Simulation summary

With band alignment in G0W0 (on r2SCAN's bands), we obtain for the (100) surface of MgCd2S3 in Cmc21 an ionization energy (G0W0) of 7.73 eV and a one-shot GW electron affinity at the most stable facet of 4.30 eV.
With band alignment in G0W0 (on r2SCAN's bands), we obtain for the AgGa3As2Te2 (0 0 1) surface in P-4m2, #115 an ionization energy (G0W0) of 4.95 eV and a one-shot GW electron affinity at the most stable facet of 4.18 eV.